Q: What does PBEsol give for triclinic FeGe<sub>2</sub>Te<sub>2</sub>Se in P1 (remark: not the ground state)?
A: The formation energy is 0.04 eV per atom.

Task: estimate the LDA result for tetragonal ZnSnO<sub>2</sub> in P4mm (remark: doubtful: it includes the strain energy of another functional's geometry).
Answer: formation energy -1.37 eV per atom

Task: estimate the WC result for tetragonal NbNa<sub>3</sub>O<sub>8</sub> in I-42m (remark: doubtful: it includes the strain energy of another functional's geometry).
Answer: formation energy -1.38 eV per atom

Q: What does SevenNet-0 (machine-learned potential) give for cubic In<sub>2</sub>Cd in Fm-3m?
A: The formation energy is 0.00 eV per atom.

Task: estimate the LDA result for monoclinic CTe<sub>3</sub>O in Cm (remark: doubtful: it includes the strain energy of another functional's geometry).
Answer: formation energy 0.40 eV per atom

Q: What does AM05 give for monoclinic Al<sub>2</sub>SiGeO<sub>7</sub> in Cm (remark: doubtful: it includes the strain energy of another functional's geometry)?
A: The formation energy is -2.49 eV per atom.

Q: What does PBE give for monoclinic ordered Hf<sub>0.5</sub>Zr<sub>0.5</sub>O<sub>2</sub> in P2<sub>1</sub>/c?
A: The formation energy is -3.48 eV per atom.

Q: What does LDA give for InBP2 in P-4m2?
A: The formation energy is 0.02 eV per atom.

Task: estimate the PET-MAD-S 1.6 (machine-learned potential) result for rhombohedral calcium dicarbide in R-3m.
Answer: formation energy -0.16 eV per atom
Experimentally, CaC2 (I4/mmm) has a formation enthalpy of -62.7 kJ/mol, or -0.217 eV/atom (298 K).

Task: estimate the PBE result for CrTiWN3 in P3m1 (remark: doubtful).
Answer: formation energy -0.62 eV per atom

Q: What does PBE give for cubic MoLiCsS<sub>4</sub> in F-43m (remark: doubtful: it includes the strain energy of another functional's geometry)?
A: The formation energy is -0.83 eV per atom.

Task: estimate the PBEsol result for trigonal ordered Ge<sub>0.25</sub>Si<sub>0.75</sub>O<sub>2</sub> in P312 (P312 order with 38% unlike pairs).
Answer: formation energy -2.57 eV per atom

Q: What does PBEsol give for In2GaAlS6 in R3 (R3 order with 88% unlike pairs)?
A: The formation energy is -0.68 eV per atom.

Q: What does r2SCAN give for tetragonal ZnSn<sub>2</sub>CaO<sub>4</sub> in P4mm (remark: doubtful: it includes the strain energy of another functional's geometry)?
A: The formation energy is -1.72 eV per atom.

Task: estimate the PBE result for α-trigermanium tetranitride.
Answer: formation energy 0.00 eV per atom
Experimentally, Ge3N4 (phase not stated) has a formation enthalpy of -67 kJ/mol (298 K).

Task: estimate the PBE result for Ba4AlSn3 in Pmm2.
Answer: formation energy -0.59 eV per atom